Task: estimate the HSE result for titanium zinc silicide (TiZn₂Si) (space group P4/mmm, #123).
Answer: volume 14.2 Å³ per atom